{"compound": "homogeneous gas reaction in which Co(CH2CHCH2)(CO)3 and Al(CH3)3 swap ligands to yield Co(CH3)(CO)3 and Al(CH2CHCH2)(CH3)2", "method": "PW6B95-D3(BJ) on a saddle from the learned potential OrbMol-v2", "remark": "not checked against measurements; DFT didn't confirm this saddle", "relative electronic energy of the singlet TS for step 1 of 2 (separated reactants taken as zero) [kJ mol⁻¹]": 41.2}
{"compound": "TiB2", "space_group": "P6/mmm", "system": "Ge migration by the vacancy mechanism, on Ti's site, paired with a vacancy of Ti", "method": "RPBE on r2SCAN geometries", "remark": "not checked against measurements; may not be converged with the cell's size", "vacancy–solute binding energy, positive for attraction [eV]": 0.60}
{"compound": "Ga2O3 in the amorphous state", "system": "O atom (bonded to 3 Ga; 3.16 Å from the defect) at an O vacancy (charge +2; the missing O was bonded to 2 Ga; nearest metals Ga at 2.5 Å, Ga at 2.9 Å, Ga at 3.2 Å, Ga at 3.4 Å and Ga at 3.6 Å)", "method": "r²SCAN", "remark": "such values missed their lab check; a learned potential made the glass; includes a lasting rearrangement of the glass", "¹⁷O quadrupolar coupling constant C_Q [MHz]": 6.97, "asymmetry parameter of the nuclear quadrupole interaction": 0.29}
{"compound": "thermal ALD of W on W(110) from WCl5, then HCHO", "system": "doses: 10 Pa for 2 s then 100 Pa for 10 s, with 5 s purges", "method": "a mean-field microkinetic model on RPBE//rev-vdW-DF2 (worse than guessing on published processes)", "remark": "this model missed its lab check; saturation is unsure, as dense layers rebuild the surface; no growth of W, with solid C favoured; that may be false, as this functional puts deposition too far uphill", "net W gain per ALD cycle at a substrate temperature of 200 °C [atoms/nm²]": 0.00, "net W gain per ALD cycle at a substrate temperature of 300 °C [atoms/nm²]": 0.00, "net W gain per ALD cycle at a substrate temperature of 400 °C [atoms/nm²]": 0.00}
{"compound": "the aqueous cleavage of the Si-C bond of SiF3-CH2CH2SiH3 (a cluster model of SiC or SiCO) by OH⁻", "system": "3 further explicit waters, etchant at 1 mol/L, an alternative to the lowest path found, associative path", "method": "DLPNO-CCSD(T)/CBS//B3LYP-D4 plus ωB97M-V/SMD solvation", "remark": "this method missed its lab check; rough, as a constrained structure stands in for a saddle", "Gibbs free energy barrier at 25 °C (largest rise from the reactants or any preceding minimum) [kJ mol⁻¹]": 154.8}
{"compound": "reaction Ni(CH2CHCH2)2(a) + H(a) → Ni(CH2CHCH2)(a) + CH3CHCH2(a) on Ni/Si-terminated (010) NiSi (axis setting b < a < c)", "method": "rev-vdW-DF2", "remark": "this method missed its lab check; a much lower path may exist; only an estimate, as no saddle converged", "activation barrier with respect to the separately adsorbed reactants [eV]": 1.99}
{"compound": "InP (indium phosphide)", "system": "Mg_In-Va_P, charge +1, spin 1/2, about C3v symmetry, nucleus: P with 4 In at 2.55 to 2.56 Å, 6.29 Å from the atom with the most spin, mean of 3 alike", "method": "DD-PBE0 on HSE06 geometries", "remark": "this charge is never the stable one; the isotropic part lacks core polarization", "³¹P isotropic hyperfine interaction a_iso [MHz]": 11.1, "anisotropic part of the ³¹P hyperfine tensor, (A∥ − a_iso)/2 [MHz]": 3.01}
{"compound": "clean GaAs(001)-β2(2×4)", "system": "reaction Zn(C2H5)2(g) → ZnC2H5* + C2H5* (dissociative adsorption; ZnC2H5 goes to the As atom and C2H5 to the Ga atom) at a threefold atom at the trench's edge and the dimer atom that it bears (bare Ga and bare As), 2.55 nm² cell", "method": "ωB97M-V//r2SCAN+rVV10", "remark": "not checked against measurements", "reactant adsorption energy (negative if bound) [eV]": -1.09, "reaction energy ΔE, separated reactants → product [eV]": -1.69}
{"compound": "amorphous indium gallium zinc oxide with an atomic ratio of In:Ga:Zn = 1:4:1", "system": "Ga atom (bonded to 4 O; 3.63 Å from the defect) at interstitial H (charge -1; as H on metal; nearest metals Ga at 1.8 Å, In at 1.9 Å, Ga at 2.2 Å, Ga at 3.2 Å and Ga at 3.3 Å)", "method": "r²SCAN", "remark": "not checked against measurements; a learned potential made the glass; usually not the lowest form at this charge; includes a lasting rearrangement of the glass; without the cell's charged background, about 0.2 eV higher per unit of positive charge; with the core hole its sign may differ", "ΔEB(Ga 1s, initial state) with respect to the pristine-film Ga average [eV]": 0.01, "initial-state Ga 1s core-level binding energy shift relative to the same atom in the defect-free structure [eV]": -0.11}
{"compound": "the reaction CH3OH* → CH3* + OH* on Ir(211) precovered with 1.6 acac per nm²", "system": "1.82 nm² cell, acac: acetylacetonate", "method": "rev-vdW-DF2", "remark": "this method missed its lab check on clean surfaces' barriers; the layer has a lower arrangement that the search missed; the barrier may be too high, as the path starts above the reactants' lowest state; the search may have missed a lower arrangement of the layer", "forward activation barrier from the adsorbed reactant [eV]": 1.79, "Ea of the reverse step, with the products adsorbed apart as the reference [eV]": 2.58, "transition-state energy referenced to the vapour-phase reactant [eV]": 0.70}
{"compound": "zircon (ZrSiO4)", "system": "N_O-N_O, charge -1, spin 1/2, about C1 symmetry, nucleus: O with 1 Si at 1.63 Å and 2 Zr at 2.13 to 2.26 Å, 2.81 Å from the atom with the most spin", "method": "HSE", "remark": "this charge is never the stable one; the sign means little, as η is near 1", "CQ(¹⁷O) [MHz]": -2.67, "nuclear quadrupole coupling asymmetry η": 0.95}
{"compound": "amorphous Ga-Zn oxide (Ga:Zn = 1:1)", "system": "O atom (bonded to 1 Ga and 2 Zn at 1.81 to 1.95 Å), defect-free, quenched sample 3", "method": "HSE06 on r2SCAN geometries", "remark": "such values missed their lab check; a learned potential made the glass", "¹⁷O quadrupolar coupling constant C_Q [MHz]": 4.99}
{"compound": "Ta-site Zn in amorphous Ta40W35Si25", "system": "averaged over sites", "method": "RPBE on r2SCAN geometries", "remark": "not checked against measurements; a learned potential made the glass; only 1 site gave a value; sites were chosen for an easy hop of the host's atom", "binding energy to a neighboring Ta vacancy (positive = attractive) [eV]": 0.17, "vacancy-mediated migration barrier into an adjacent Ta vacancy [eV]": 0.08, "relative activation energy for vacancy hopping vs Ta (barrier difference less binding) [eV]": -0.51}
{"compound": "Al2O3 on GaN(0001)", "system": "N atom (bonded to 1 N at 1.26 Å and 2 Ga at 2.01 to 2.11 Å; 1.6 Å from the defect's centre; 4.6 Å into the GaN from the interface at the Ga face (0001) of GaN) at a Ga vacancy (charge +3; 6.1 Å into the GaN from the interface at the Ga face (0001) of GaN) in a stack", "method": "r2SCAN ΔSCF on HSE06 geometries", "remark": "atoms' shifts narrowly missed their lab check; one small model of the interface; the glass has partly ordered; atoms move off their sites", "defect-induced shift in the N 1s binding energy of the same atom [eV]": 2.67}
{"compound": "β-Si3N4", "system": "Bi_Si defect, q = -2, S = 1/2, approximate Cs symmetry", "method": "HSE", "net spin magnetization summed over all Bi sites [electrons]": 0.49, "net spin magnetization summed over all N sites [electrons]": 0.42, "net spin magnetization summed over all Si sites [electrons]": 0.09}
{"compound": "bulk GaP (F-43m) in which Te substitutes for 6.25% of the P (N_Te = 1.5×10²¹ cm⁻³)", "system": "neutral dopants in a periodic supercell, undoped r2SCAN lattice parameters, without SOC", "method": "r²SCAN", "remark": "the same calculation in HSE06 missed its lab check", "calculated ΔEg on doping (host-like band edges) [eV]": -0.100}
{"compound": "SiF3-SiH3 + H2O2 + F⁻ in water, oxidation at the Si-Si bond (cluster model of silicon)", "system": "stepwise oxidation by 1 molar preassociated etchant with 3 added explicit waters", "method": "LC-ωPBE-D3(BJ)/SMD//B3LYP-D4", "remark": "this method missed its lab check; no saddle was found, so a constrained structure stands in for it", "free energy of the Si–F bond-forming transition state TS1 relative to the isolated reactants at 25 °C [kJ mol⁻¹]": 27.0}
{"compound": "HfZrO4 (hafnium zirconium oxide)", "space_group": "Pc, no. 7", "system": "Ga_Hf-Y_Zr, polar orthorhombic phase, Hf and Zr in alternate (001) planes, charge -1, spin 1/2, about C1 symmetry, nucleus: O with 1 Hf at 2.04 Å, 1 Ga at 2.06 Å and 1 Zr at 2.19 Å, 2.58 Å from the atom with the most spin", "method": "r2SCAN on HSE06 geometries", "remark": "this charge is never the stable one", "CQ(¹⁷O) [MHz]": -1.98, "local spin population from Voronoi analysis [electrons]": 0.099}
{"compound": "polar Pca2₁ phase of HfO2 with 12.5 cat.% Gd and compensating vacancies on 3.12% of O sites", "system": "(001) thin film, in-plane biaxial strain -2%, one Hf28Gd4O62 quasirandom supercell, homogeneous ferroelectric switching with the path passing through the tetragonal polymorph", "method": "r²SCAN", "remark": "not checked against measurements", "switching barrier Eb [meV per formula unit]": 50.0, "energy of the polarization-reversed state with respect to the starting state, for a fixed dopant arrangement [meV per formula unit]": 44.0, "spontaneous polarization Ps (half the switched charge along c) [μC cm⁻²]": 40.3}
{"compound": "bixbyite Y2O3", "system": "Va_Y defect, 6-fold O-coordinated Y site, mean distance 2.28 Å, total magnetic moment 2 μB for q = +1 and 1 μB for q = 0", "method": "HISS", "remark": "the carrier changes its orbital on the way; the host also self-traps holes; such barriers missed their lab check, and real ones can be far lower", "hole capture barrier from Marcus theory (initial charge state 0) [eV]": 0.00}
{"compound": "tausonite (SrTiO3)", "system": "Ca_Ti defect", "method": "HSE", "remark": "a further charge may be stable", "max. stable charge state q [e]": 0.00, "lowest stable charge state [e]": -2}
{"compound": "amorphous indium gallium zinc oxide with an atomic ratio of In:Ga:Zn = 1:3:2", "system": "Ga atom (bonded to 4 O; 3.67 Å from the defect) at an O vacancy with one H 3.8 Å away (charge -1; as H on metal; the missing O was bonded to 3 Ga; the metals nearest to the vacant site are Ga at 1.4 Å, In at 2.1 Å, Zn at 2.4 Å, Ga at 3.3 Å and Ga at 3.4 Å)", "method": "LAK on r2SCAN geometries", "remark": "such values missed their lab check; a learned potential made the glass; metals trap two of the electrons, and in HSE06 such forms are almost never as stable as charge +1", "⁷¹Ga QCC (C_Q) [MHz]": -17.3}
{"compound": "MgO (magnesium oxide)", "system": "C_O defect, total magnetic moment 0 μB for q = +4 and 1 μB for q = +3", "method": "r²SCAN", "remark": "it has rearranged away from the named sites; one charge is never the lowest (negative U); an unsure charge correction; such energies were too low in their lab check", "vertical emission energy for radiative electron capture at charge state +4 [eV]": 1.59, "vertical absorption energy for exciting a valence band electron to the defect at charge +4 [eV]": 4.10}
{"compound": "cubic diamond (C)", "system": "Nb_C defect, charge -1, spin 1, about Td symmetry, nucleus: C with 4 C at 1.53 to 1.55 Å, 4.38 Å from the atom with the most spin, mean of 12 alike", "method": "PBEsol on HSE06 geometries", "A_iso(¹³C) [MHz]": 3.53, "¹³C anisotropic hyperfine parameter b (A∥ = a + 2b) [MHz]": 0.22, "local spin population from Voronoi analysis [electrons]": 0.002}